1. ordered Ge$_{0.5}$Si$_{0.5}$O$_{2}$ in F$\bar{4}$3m: SCAN electron effective mass 0.49 m₀